{"compound": "trigonal TaWS2Se2", "space_group": "No. 156", "system": "neutral Se on the W site, supercell of 24 atoms", "method": "r2SCAN+D3(BJ)", "average nearest-neighbor outward relaxation at the defect site [Å]": 0.103, "maximum atomic displacement in the host lattice [Å]": 0.183}
{"compound": "tetragonal Ta3Mo2Cr3N4", "space_group": "No. 99", "system": "neutral vacancy on the Ta sublattice (site 3 of 3), supercell of 48 atoms", "method": "DFT-r2SCAN", "remark": "doubtful", "average nearest-neighbor outward relaxation at the defect site [Å]": 0.062, "maximum atomic displacement in the host lattice [Å]": 0.131}
{"compound": "monoclinic Ca6Ge2O", "space_group": "No. 14", "system": "neutral vacancy on the Ca sublattice (site 2 of 3), supercell of 36 atoms", "method": "DFT-r2SCAN", "average nearest-neighbor outward relaxation at the defect site [Å]": 0.100, "maximum atomic displacement in the host lattice [Å]": 0.974}
{"compound": "trigonal Bi4Sb2Se3Te6", "space_group": "No. 156", "system": "neutral vacancy on the Bi sublattice (site 1 of 4), supercell of 45 atoms", "method": "r2SCAN+D3(BJ)", "average nearest-neighbor outward relaxation at the defect site [Å]": -0.069, "maximum atomic displacement in the host lattice [Å]": 0.262}
{"compound": "trigonal Sn4S6SeTe", "space_group": "No. 156", "system": "neutral Se on the Sn site (site 4 of 4), supercell of 36 atoms", "method": "r2SCAN+D3(BJ)", "average nearest-neighbor outward relaxation at the defect site [Å]": -0.019, "maximum atomic displacement in the host lattice [Å]": 0.026}
{"compound": "Mo6CoPt", "space_group": "P4/mmm", "system": "neutral Mo-on-Co antisite, 32-atom cell", "method": "DFT-r2SCAN", "average nearest-neighbor outward relaxation at the defect site [Å]": 0.075, "maximum atomic displacement in the host lattice [Å]": 0.171}
{"compound": "trigonal Mg6Ag2Ga", "space_group": "No. 164", "system": "neutral vacancy on the Mg sublattice (next to 4 Ag and 10 Mg), supercell of 36 atoms", "method": "DFT-r2SCAN", "average nearest-neighbor outward relaxation at the defect site [Å]": -0.103, "maximum atomic displacement in the host lattice [Å]": 0.555}
{"compound": "rhombohedral GaAl6N3P4", "space_group": "No. 160", "system": "neutral vacancy on the N sublattice (next to 3 Al and 1 Ga), supercell of 42 atoms", "method": "DFT-r2SCAN", "average nearest-neighbor outward relaxation at the defect site [Å]": 0.172, "maximum atomic displacement in the host lattice [Å]": 0.730}
{"compound": "monoclinic Ta2W4Mo", "space_group": "No. 8", "system": "neutral vacancy on the W sublattice (site 1 of 4), supercell of 28 atoms", "method": "DFT-r2SCAN", "average nearest-neighbor outward relaxation at the defect site [Å]": -0.039, "maximum atomic displacement in the host lattice [Å]": 0.110}
{"compound": "trigonal MgCdZn6O8", "space_group": "No. 156", "system": "neutral vacancy on the Zn sublattice (site 1 of 2), supercell of 32 atoms", "method": "DFT-r2SCAN", "average nearest-neighbor outward relaxation at the defect site [Å]": 0.197, "maximum atomic displacement in the host lattice [Å]": 0.240}
{"compound": "HfZr4C5", "space_group": "I4/mmm", "system": "neutral Zr-on-Hf antisite, 50-atom cell", "method": "DFT-PBEsol", "average nearest-neighbor outward relaxation at the defect site [Å]": 0.013, "maximum atomic displacement in the host lattice [Å]": 0.014}
{"compound": "trigonal In2PAs", "space_group": "No. 156", "system": "neutral vacancy on the As sublattice (site 1 of 4), supercell of 48 atoms", "method": "DFT-r2SCAN", "average nearest-neighbor outward relaxation at the defect site [Å]": -0.362, "maximum atomic displacement in the host lattice [Å]": 0.403}